antipolar orthorhombic (Pbca) ZrO2 with Bi on 18.8% of the cation sites and compensating vacancies on 4.69% of the O sites, stress-free, one quasi-random Zr26Bi6O61 cell by DFT-r2SCAN (remark: not checked against measurements; a more distorted form of the stress-free polar phase is lower) -> E − E_Pca2_1 5.9 meV per formula unit
pseudomorphic Fe on Pt(110) by r2SCAN+rVV10 (remark: this method missed its lab check on wetting; the slab's magnetism may be an artefact) -> ΔEf (ML 1) per atom vs. unstrained bulk metal, negative for wetting -0.84 eV, formation energy per atom of monolayer 2 relative to the unstrained bulk metal 0.62 eV, formation energy per atom of monolayer 3 relative to the unstrained bulk metal -0.11 eV, energy per unit area to cover the bare substrate with one monolayer taken from the bulk metal -1.24 J/m², monolayer binding energy per adatom, relative to atoms in vacuum, for the first ML (> 0 if bound) 5.72 eV, ΔE_bury per atom (first ML beneath one substrate layer) 0.03 eV
gas-phase reaction Pb(OH)3 → Pb(OH)2 + OH by a collision-limit estimate on PBE0-D3(BJ) (remark: not checked against measurements) -> log₁₀ of the upper-bound high-pressure-limit rate coefficient in s⁻¹ at 200 °C 6.2, log₁₀ of the upper-bound high-pressure-limit rate coefficient in s⁻¹ at 300 °C 8.0, log₁₀ of the upper-bound high-pressure-limit rate coefficient in s⁻¹ at 400 °C 9.3
polar orthorhombic ZrO2 with Ti substituting for 6.25% of the cations, coherently strained (111) film, +3% biaxial, disorder represented by one Zr30Ti2O64 quasirandom cell, single ferroelectric domain, 1-axis long, 3-axis parallel to the fluorite-referenced polarization by r2SCAN+rVV10 (remark: the polar phase is strongly distorted) -> e33^clamped-ion 0.55 C m⁻², e33 (internal-strain contribution) -3.43 C m⁻², clamped-ion elastic modulus C33 419 GPa
CNH2(ads) → NH2(ads) + C(ads) on Ni(111) by r2SCAN+rVV10//rev-vdW-DF2 (remark: not checked against measurements) -> reaction energy relative to isolated adsorbed species, without coadsorbate interactions 0.49 eV
(0001)-oriented wurtzite-type Al0.75Sc0.25N between B-terminated ZrB2(0001) electrodes at zero bias, thickness 8 cation layers, zigzag-chain ordering of the minority cation, ZrB2 in the AlB2 structure strained to the film's in-plane lattice, single domain, abrupt interfaces by r2SCAN+rVV10 (remark: not checked against measurements) -> zero-field Pz of the mid-film structure (layered hexagonal reference) 122.2 μC/cm², D-field in the middle of the film 125.4 μC/cm², mid-film ε⊥ (vs. bulk clamped to the film's in-plane lattice) 0.5 %, mean out-of-plane polar shift between the cation and anion sublattices in the bulk 0.55 Å
clean Cu(111) surface, CF3COOH adsorbed, in-plane cell area 0.88 nm² by r2SCAN+rVV10 -> nearest-neighbour distance from the molecule's O to surface Cu 2.14 Å, adsorption-induced elongation of the molecule's longest-stretched O-H bond 3 %, adsorbate net charge from Bader analysis -0.07 e
amorphous SiO2 film surface with an areal OH density of 4.1/nm², MoCl5 adsorbed on a full inhibitor layer of CF3COOH (bound by CF3COOH + OH* → C2O2F3* + H2O; 3.4 per nm²), 1.45 nm² surface unit cell, gas-phase pressure of 10 Pa by transition-state theory on optB88-vdW//r2SCAN+rVV10 (remark: not checked against measurements; one patch of a glass that a learned potential made; the slab has a lower form; with estimated vibrations) -> log₁₀ of the equilibrium fractional surface coverage of the undissociated molecule at 400 °C, reactions excluded -8.3
substitutional defect Al_W in an unsupported 2H-WS2 sheet one monolayer thick by DFT-HSE06 (remark: the spin is unsure; such sites, shapes and spins missed their lab check) -> N_↑ − N_↓ (q = +1) 2 μB, N_↑ − N_↓ (q = 0) 3 μB, N_↑ − N_↓ (q = -1) 2 μB
otherwise clean GaAs(001)-c(4×4)β, reaction C2H5* → C2H5(g) (desorption of a radical) at a surface As atom, a neighbouring As bears nothing, the dimer is the middle one of its block, 1.28 nm² cell by r2SCAN+rVV10 -> length of the As-C bond before it breaks 1.97 Å
alpha-GaN, substitutional technetium impurity at the gallium site, N↑ − N↓ equivalent to 2 μB at q = +2 and 1 μB at q = +1 by DFT-r2SCAN (remark: this method missed its lab check) -> ε(+/2+) − Ev 1.19 eV, Ec − ε(+/2+) 1.18 eV
bare amorphous InGaZnO4 substrate, C atom (in C4H10Al; bonded to 2 H, C and Al; C-C 1.54 Å, C-Al 1.99 Å) of reacted AlEt3 (split into C4H10Al (on O) and C2H5 (on Ga)), surface coverage 0.86 nm⁻² by PBEsol ΔSCF on r2SCAN+rVV10 geometries (remark: not checked against measurements; one small patch, and a learned potential made the glass; other products may be lower) -> C 1s binding energy shift relative to C bonded to 2 H, C and Al in gas-phase triethylaluminum -0.52 eV
MnOF⁺ + F + 2e⁻ channel in electron ionization of gaseous MnOF2 by ωB97M-V//ωB97X-D3(BJ) (remark: not checked against measurements; spin-contaminated) -> 0 K thermochemical threshold energy 14.38 eV
gas-phase reaction Sb(NiPr2)3 → Sb(NHiPr)(NiPr2)2 + propene by r2SCAN-D4//PBE0-D3(BJ) (remark: not checked against measurements) -> 298 K reaction enthalpy 42.7 kJ mol⁻¹
gaseous OsS2, name: osmium disulfide by binary-encounter-Bethe (BEB) theory on Hartree-Fock orbitals with an ωB97M-V threshold (remark: not checked against measurements; its ionization threshold is unsure; Hartree-Fock's electronic state may differ from DFT's) -> electron-impact TICS at 70 eV 12.1 Å², electron-impact TICS at 100 eV 11.5 Å², electron-impact TICS at 200 eV 8.81 Å², electron-impact TICS at 500 eV 5.06 Å², electron-impact TICS at 1000 eV 3.04 Å²
NiAl (Pm-3m), unsupported 1.21-nm-thick nanosheet with (110) faces, made, 6 monolayers, 300 K, transport along [001] by DFT-r2SCAN (remark: not checked against measurements) -> ballistic conductance per width G/W at -0.2 eV relative to the Fermi level 15.3 G₀/nm, ballistic conductance per width G/W at -0.1 eV relative to the Fermi level 16.5 G₀/nm, ballistic conductance per width G/W at +0.1 eV relative to the Fermi level 14.8 G₀/nm, ballistic conductance per width G/W at +0.2 eV relative to the Fermi level 14.3 G₀/nm